Calculations on a (1 1 0)-oriented surface of VTiC2 (P4/mmm) (8.4 Å thin film) with PBEsol yield a vacuum work function of 4.17 eV.

Calculations on the (100) surface of Ag2AlGaAs2I2 (C2) (6.1 Å film) with r2SCAN yield an electron affinity of 3.52 eV.

With PBEsol, we obtain for a (11-20)-oriented surface of Ge3SSeTe (P3m1) (7.9 Å thin film) an average nearest-neighbor distance of 2.547 Å, a slab thickness between the outermost nuclei of 6.476 Å and a separation of the closest pair of atoms of 2.438 Å.

Calculations on a (1 1 0)-oriented surface of FeTlCs2F6 (Fm-3m) (9.9 Å thin film) with PBE yield an E_surf of 0.22 J/m^2.

Calculations on AlN (Fm-3m) with PBEsol yield an orientationally averaged electronic relative permittivity εr,∞ of 5.154, an isotropically averaged refractive index n(λ → ∞) of 2.270 and a linear birefringence (e-ray index minus o-ray index) of 0.000. As measured, AlN (P63mc) has an electronic permittivity of 4.6. As measured, AlN (wurtzite, P63mc) has a refractive index of 2.1 (at 555 nm, 300 K).

Calculations on Zn substituting for Ag in chalcopyrite AgGaSe2 (I-42d) (1 in 8) with PBE yield a substitutional energy of 0.06 eV.

With PBEsol, we obtain for a (0 1 0)-oriented surface of monoclinic cobalt diarsenide (8.7 Å thin film) an average nearest-neighbor distance of 2.267 Å, a slab thickness between the outermost nuclei of 7.524 Å and a separation of the closest pair of atoms of 2.207 Å.

With PBEsol, we obtain for a copper-on-manganese substitution in Ti2FeMnO6 (R3) (1 out of 4) a near-Fermi-level density of states (DOS, window half-width ≈ 0.4 eV) of 0.337 states/eV per atom, a spin polarization P close to the Fermi level of -86.00 %, a net spin magnetic moment per cell of 2 μB and a largest on-site spin moment of 3.481 μB.

Calculations on NiPdIr2Si2Ge2 (Pm) with PBEsol yield an E_form of -0.50 eV/atom.

Calculations on the (10-11) surface of BaCd2P2 (P-3m1) (3.4 Å film) with LAK (remark: doubtful: it includes the strain energy of another functional's geometry) yield an E_surf of 0.48 J/m^2.

Calculations on a (10-10)-oriented surface of AgCo (R-3m) (6.2 Å thin film) with EAM (force field) yield an E_surf of 1.20 J/m^2.

With PBE, we obtain for the (110) surface of Ge2N2O (Imm2) (8.8 Å film) an average nearest-neighbor distance of 1.797 Å, a slab thickness between the outermost nuclei of 7.168 Å and a separation of the closest pair of atoms of 1.749 Å.

Calculations on SnAu2La (Fm-3m) with PBE yield a near-Fermi-level density of states (DOS, window half-width ≈ 0.2 eV) of 0.428 states/eV per atom and a Fermi velocity averaged over the Fermi surface of 8.322 10⁵ m/s.

Calculations on a (1 1 1)-oriented surface of L12 Ir3Zr (4.6 Å thin film) with PET-OMat-S (machine-learned potential) yield an E_surf of 2.15 J/m^2.

Calculations on Ti2HfSi3C6 (Cm) with PET-MAD-S 1.6+D3(BJ) (machine-learned potential) yield a cell volume per atom of 12.0 Å3/atom.

Calculations on SnGe2Sb6S3Te9 (Cm) with rVV10 yield a density ρ of 5.680 g/cc, an average nearest-neighbor distance of 2.954 Å, a lattice parameter a of 7.393 Å, a lattice parameter b of 12.82 Å, a length of lattice vector c of 14.04 Å and an interaxial angle β in the conventional cell of 100.3 degrees.